Computed values

Crystal & Symmetry & Case & Theory & Remark & Result \\
\hline
ordered Ba3As1.5P0.5(001) slab & No. 14 & top layer half a layer of Ba2As2, then 2 Ba, from the bulk band edges & r2SCAN+rVV10 & - & ionization potential 2.70 eV \\
Y0.208La1.792O3 & No. 206 & randomly substituted solid solution & DFT-HSE06 & - & theoretical band gap with spin-orbit coupling 4.94 eV; theoretical least direct gap 5.15 eV; theoretical gap bowing 0.53 eV \\
α-quartz SiO2 & P3221 & F on O's site & r2SCAN with HSE06 band edges & - & zero phonon line (hole capture at charge -1) 5.01 eV; relaxation energy (hole capture at charge -1) 2.75 eV; mean phonon energy (hole capture at charge -1) 62 meV; classical barrier to nonradiative capture (hole capture at charge -1) 0.47 eV; emission peak if radiative (hole capture at charge -1) 2.26 eV; emission width at 300 K (hole capture at charge -1) 1.06 eV \\
BaAl4O7(100) slab & No. 31 & top layer Al, then 2 O, from the bulk band edges & DFT-HSE06 & - & electron affinity 1.87 eV \\
Ta4NbC4 & I4/m & neutral C vacancy, C-rich & DFT-r2SCAN & - & unrelaxed formation energy 1.74 eV; change of net moment 0.0 μB \\
NdP3O9(010) slab & No. 20 & top layer 2 O, then 2 P & DFT-r2SCAN & - & surface energy 0.74 J/m² \\
zinc-blende InP & F-43m & Be on In's site next to a vacancy of In & DFT-HSE06 & Be_In–v_In can rearrange into a lower defect; v_In can rearrange into a lower defect & binding energy (positive if they attract) (Fermi level at the conduction band's bottom) -0.70 eV \\
Mg4CdS5 & I-4m2 & S on Cd's site, in the growth that favours it most & r2SCAN with HSE06 band edges & - & formation energy with Fermi level in mid gap 2.24 eV \\
NiPtSi2 & P21/m & (11-1) surface, ending in Ni over Si & DFT-r2SCAN & - & surface energy 1.45 J/m² \\
Cu2Ga2Se3S & C2 & interstitial H & DFT-HSE06 & - & transition level above valence band (+1/-1) 1.06 eV; transition level below conduction band (+1/-1) 0.48 eV \\
anorpiment (As2S3) & No. 2 & (001) surface plane, top layer S, then As, S, As, S and S & r2SCAN+rVV10 & - & theoretical gap at face 2.03 eV \\
Cd3BeSe4 & No. 215 & Se-site N & r2SCAN+rVV10 with HSE06 band edges & further charges may be stable & transition level above valence band (0/-1) 0.26 eV; transition level below conduction band (0/-1) 1.86 eV \\
CePtCd(0001) slab & No. 189 & top layer Pt2Cd3, then Ce3Pt and, on the other side, top layer Ce3Pt, then Pt2Cd3 & DFT-r2SCAN & - & mean surface energy 1.17 J/m²; mean tensile surface stress averaged over directions 0.5 N/m \\
Er6CoTe2 & Amm2 & (011) surface, ending in Er over Te & r2SCAN+rVV10 & - & work function 3.11 eV \\
Mg5Se4S & Immm & S and Se on each other's sites, charge: 0 & DFT-r2SCAN & - & energy to exchange two nearby atoms -0.02 eV \\
CuGaTeS & No. 9 & Cu-site vanadium & r2SCAN with HSE06 band edges & - & transition level above valence band (+2/+1) 0.21 eV; transition level below conduction band (+2/+1) 1.41 eV; transition level above valence band (+1/0) 1.37 eV; transition level below conduction band (+1/0) 0.26 eV \\
T′-La2PdO4(101) slab & No. 139 & top layer half a layer of O, then La & DFT-r2SCAN & - & outer atoms move out from slab middle (O) -0.14 Å \\
Ba3Cr2O8 & No. 5 & neutral Ba vacancy, 4c site (0.21, 0.98, 0.62), under Ba-rich conditions & r2SCAN+U & - & defect formation energy 5.27 eV \\
CaNb2O6 & Pbcn & neutral Ca vacancy, Ca-rich & DFT-r2SCAN & - & change of net moment 0.0 μB \\
Er3CuSnS7 & No. 173 & Sn-site Sb & r2SCAN with HSE06 band edges & 4f levels left out & transition level above valence band (+1/0) 1.23 eV; transition level below conduction band (+1/0) 1.25 eV; transition level above valence band (0/-1) 1.39 eV; transition level below conduction band (0/-1) 1.10 eV \\
Ba3Sn2P4 & No. 14 & P vacancy, Wyckoff position 4e at (0.07, 0.68, 0.2) & r2SCAN+rVV10 with HSE06 band edges & further charges may be stable & transition level above valence band (+1/0) 1.33 eV; transition level below conduction band (+1/0) 0.02 eV \\
Cu2TiSe3 & C2/m & interstitial Ti & r2SCAN with HSE06 band edges & further charges may be stable & unpaired electrons (charge +3) 1 \\
Al2O3 & - & diffusion of O-site Cl via O vacancies, corundum, charge state +1 & RPA+ on r2SCAN's orbitals & At the highest saddle the closed shell isn't the lowest electronic state; this method missed its lab check & migration barrier (within the (0 0 1) plane) 5.13 eV \\
Sr3Al3Ge2SbO14 & No. 150 & small electron polaron & DFT-r2SCAN & - & trapping energy 0.36 eV; level below conduction band 2.02 eV; distortion energy 1.66 eV; hopping barrier 0.36 eV \\
Sc2GeTe4 & C2/m & (20-1) surface, ending in Te over Sc & r2SCAN+rVV10 & - & tensile surface stress averaged over directions 0.8 N/m \\
Mg2TiRh5B2(110) slab & No. 127 & top layer half a layer of Ti, then MgRh2 & DFT-r2SCAN & - & tensile surface stress averaged over directions 2.6 N/m \\
BaPt5 & No. 191 & diffusion of interstitial Pt, path: the easiest & r2SCAN on a learned potential's paths & - & migration barrier 1.57 eV \\
BaFe4O7 & No. 176 & neutral O vacancy, 2a position, fractional coordinates 0, 0, 0.25, oxygen-rich environment & r2SCAN+U & - & change of net moment 0.0 μB \\
CrB-type YSi & Cmcm & (001) surface, ending in YSi over YSi & DFT-r2SCAN & - & surface energy 1.23 J/m² \\
BiSb3S6(10-1) slab & No. 11 & top layer Sb, then S and S, from the bulk band edges & r2SCAN+rVV10 & - & ionization potential 5.04 eV \\
Hf6N5 & No. 12 & - & DFT-r2SCAN & - & energy of formation -1.74 eV per atom \\
RbMoO3(IO3) & No. 33 & Rb-site Sr, chemical potential limit: equilibrium with host decomposition phases & r2SCAN with HSE06 band edges & further charges may be stable & formation energy with Fermi level in mid gap 1.25 eV \\